DFT results

[PBEsol] W3As4 [I4/mmm]: wavenumber of the lowest-lying optical phonon at the Brillouin zone centre (negative if imaginary) = 50.11 cm-1
[r2SCAN] CsCdAs [C2/m], constrained to the CsZnAs lattice: wavenumber of the lowest-lying optical phonon at the Brillouin zone centre (negative if imaginary) = 35.49 cm-1
[r2SCAN] Ga3AlP2Sb2 [Pmm2]: wavenumber of the lowest-lying optical phonon at the Brillouin zone centre (negative if imaginary) = 56.39 cm-1
[PET-OMat-S (machine-learned potential)] half-Heusler CuMgBi [F-43m]: wavenumber of the lowest-lying optical phonon at the Brillouin zone centre (negative if imaginary) = 134.6 cm-1
[PBEsol] LaCu2Ag3 [P6/mmm]: wavenumber of the lowest-lying optical phonon at the Brillouin zone centre (negative if imaginary) = 53.47 cm-1, phonon-limited basal-plane resistivity at 300 K = 40.57 μΩ·cm, ρc (phonon-limited, 300 K) = 15.59 μΩ·cm, λ = 0.470, conduction-electron mean free path at 300 K = 4.850 nm
[LDA] CsRbGeCl4 [I4mm]: wavenumber of the lowest-lying optical phonon at the Brillouin zone centre (negative if imaginary) = 42.09 cm-1
[PET-OMat-S (machine-learned potential)] D019 WCo3 [P63/mmc], -1% biaxial strain in the (0001) plane: wavenumber of the lowest-lying optical phonon at the Brillouin zone centre (negative if imaginary) = 112.0 cm-1
[r2SCAN] Ni3Sn [P63/mmc], +2.4% uniaxial strain along [1-100], other dimensions held: wavenumber of the lowest-lying optical phonon at the Brillouin zone centre (negative if imaginary) = 95.98 cm-1
[PET-OMat-S (machine-learned potential)] CsBC [P-6m2]: wavenumber of the lowest-lying optical phonon at the Brillouin zone centre (negative if imaginary) = -45.56 cm-1
[PET-MAD-S 1.6 (machine-learned potential)] Ge2Sn4SiC [Amm2], uniaxially strained by -0.8% along [100]: wavenumber of the lowest-lying optical phonon at the Brillouin zone centre (negative if imaginary) = 44.50 cm-1
[PBEsol] In5GaAsPSb4 [Cm], +1% uniaxial strain along [100], other dimensions held: wavenumber of the lowest-lying optical phonon at the Brillouin zone centre (negative if imaginary) = 31.42 cm-1
[HSE06] Li2NaInCl6 [R3], (10-10) plane strained biaxially by -0.8%: wavenumber of the lowest-lying optical phonon at the Brillouin zone centre (negative if imaginary) = 79.93 cm-1
[r2SCAN] HfPd3 [Pm-3m]: wavenumber of the lowest-lying optical phonon at the Brillouin zone centre (negative if imaginary) = 109.6 cm-1, λ = 0.066, conduction-electron mean free path at 300 K = 46.91 nm
[PBEsol] BaAg4Sb2 [R-3m]: wavenumber of the lowest-lying optical phonon at the Brillouin zone centre (negative if imaginary) = 38.07 cm-1
[PBEsol] NaZn2GaO4 [I-42m], (110) plane strained biaxially by +2%: wavenumber of the lowest-lying optical phonon at the Brillouin zone centre (negative if imaginary) = 138.1 cm-1, average electronic part of the relative permittivity = 4.080, n∞ (orientational average) = 2.020
[r2SCAN] alpha-cristobalite SiO2 [P41212]: wavenumber of the lowest-lying optical phonon at the Brillouin zone centre (negative if imaginary) = 50.47 cm-1